Crystal	Symmetry	System	Functional	Remark	Result	experimental value
Cu1 Li3 O3	P4$_2$/mnm	-1.5% equibiaxial strain in (001)	DFT (LDA)	-	theoretical minimum direct band gap 1.054 eV	-
Ca2 Cl1 N1	P$\bar{3}$m1	-	PBE+D3(BJ)	-	theoretical minimum direct band gap 2.272 eV	-
Hg1 Mn2 S1 Se2	Imm2	-	MACE-MPA-0 (machine-learned potential)	-	volume 26.3 Å³ per atom	-
Ti4GeSi7	C2	+1.2% uniaxial strain along [001]	DFT-PBEsol	-	theoretical band gap 0.00 eV	-
H2 O1 Sn2	C2/m	-0.75% equibiaxial strain in (010)	rev-vdW-DF2	-	hole effective mass (harmonic mean over directions) 0.301 m_0; E$_{strained}$ − E$_{unstrained}$ 0.564 meV atom⁻¹; average of the two in-plane principal stresses (tension taken as positive) -0.467 GPa	-
ordered Sb$_2$Se$_{0.5}$S$_{0.5}$	P$\bar{3}$m1	-	MACE-MPA-0 (machine-learned potential)	doubtful: it includes the strain energy of another functional's geometry	E$_f$ -0.11 eV/atom	-
Bi1 Ge1 Sb3 Te7	P3m1	+1.5% equibiaxial strain in (0001)	PBE0@PBE	doubtful: the step to a band edge, which was taken from another method's bands, may not hold here	theoretical band gap 0.71 eV	-
Al1 As3 Ga2	Imm2	uniaxially strained by +1.6% along [010]	GFN1-xTB (tight binding)	-	E$_{strained}$ − E$_{unstrained}$ 1.364 meV atom⁻¹; uniaxial stress (tension positive) 1.146 GPa	-
AsAlO3	R3m	at 1.5 GPa	PBEsol+D3(BJ)	-	hole effective mass (harmonic mean over directions) 1.335 m_0	-
In6 S1 Se5	-	isolated sheet, biaxially strained in plane by -1%	DFT-PBE	-	m$_e$* 0.20 m_0	-
Cl1 Mg2 P1	R3m	-	HSE06@PBE	-	theoretical minimum direct band gap 1.064 eV	-
Si4 Ta1 Ti3	Pmmm	-	PET-OMat-S (machine-learned potential)	-	lowest Γ-point phonon frequency excluding acoustic modes (imaginary reported as negative) -25.15 cm^-1	-
Ge5 Si9	C2	-0.8% equibiaxial strain in (001)	DFT-r2SCAN	-	volume 20.8 Å³ per atom	-
C2 Sc1 Ta1	R$\bar{3}$m	-	PET-OMAD-S (machine-learned potential)	without LO-TO splitting	maximum zone-center phonon frequency (no LO-TO splitting) 715 cm^-1	-
ordered CuIn$_{0.5}$Ga$_{0.5}$S$_2$	I$\bar{4}$	-1.5% equibiaxial strain in (001)	DFT-PBE	-	relative change in the (001) interplanar spacing 1.808 %	-
Hf1 Os1	Pm$\bar{3}$m	-2% equibiaxial strain in (111)	MACE-MPA-0 (machine-learned potential)	-	E$_{strained}$ − E$_{unstrained}$ 18.80 meV atom⁻¹; average of the two in-plane principal stresses (tension taken as positive) -8.907 GPa	-
ordered Ga$_{0.5}$Al$_{0.5}$N	P3m1	-2.4% equibiaxial strain in (11$\bar{2}$0)	LDA (VWN)	-	theoretical minimum direct band gap 2.754 eV	-
Heusler TiFe$_2$Sn	Fm$\bar{3}$m	-1.6% equibiaxial strain in (001)	DFT-r2SCAN	-	crystal density 8.764 g cm⁻³; average nearest-neighbor distance ⟨d$_{NN}$⟩ 2.578 Å; minimum first-shell distance around Ti 2.578 Å; maximum first-shell bond length around titanium 2.578 Å; relative change in the (001) interplanar spacing 1.114 %	-
TaVSe5	I4mm	at 3 GPa	DFT-PBE	-	D(E) averaged from about 0.2 eV below to about 0.2 eV above E$_F$ 0.648 states/eV per atom; highest spin moment of any atom 0.000 μB	-
ordered AlP$_{0.6}$Sb$_{0.4}$	R3m	-	MACE-MPA-0 (machine-learned potential)	-	K$_0$ 75 GPa	-
O7 P2 Si1	P6$_3$/m	+3% equibiaxial strain in (0001)	HSE06@PBE	-	theoretical minimum direct band gap 7.840 eV	-
ordered In$_{0.25}$Ga$_{0.75}$Se$_{0.5}$S$_{0.5}$	P3m1	-	DFT (LDA)	-	m$_e$* 0.12 m_0	-
N5 Nb4 V1	I4/mmm	+3% equibiaxial strain in (100)	r2SCAN+D3(BJ)-ATM	-	D(E) averaged from about 0.2 eV below to about 0.2 eV above E$_F$ 0.490 states/eV per atom; electron spin polarization in an energy window around E$_F$ 23.36 %; highest spin moment of any atom 1.501 μB	-
Ag1 Ga2 Li1	P2/m	-	DFT-r2SCAN	-	volume 16.0 Å³ per atom	-
Ca1 H1 Mg1 N1	I$\bar{4}$m2	-	WC	-	E$_f$ -0.85 eV/atom	-
ordered Zn$_{0.5}$Hg$_{0.5}$Te	R3m	-1% equibiaxial strain in (0001)	DFT (LDA)	-	volume 30.2 Å³ per atom	-
Ga1 In2 O6 Sc1	R3	-	DFT-r2SCAN	doubtful: it includes the strain energy of another functional's geometry	E$_f$ -2.35 eV/atom	-
Hf1 P2 V1	Imm2	-	DFT-PBE	-	E$_f$ -0.92 eV/atom	-
ordered Si$_{0.5}$Ge$_{0.25}$Sn$_{0.25}$	P3m1	uniaxially strained by +1.6% along [11$\bar{2}$0]	PET-MAD-S 1.6 (machine-learned potential)	-	volume 24.5 Å³ per atom	-
Cu2CdSnO4	P-3m1	-0.75% biaxial strain in the (0001) plane	PW91	-	D(E) averaged from about 0.2 eV below to about 0.2 eV above E$_F$ 0.561 states/eV per atom; highest spin moment of any atom 0.000 μB	-
Co1 Si1	F$\bar{4}$3m	-	rSCAN	-	E$_f$ 0.55 eV/atom	Co1 Si1 (P213): formation enthalpy = -100 kJ/mol (298 K)
Ge3 Pb1 S4	Cm	-	DFT-PBEsol	-	m$_e$* 0.22 m_0	-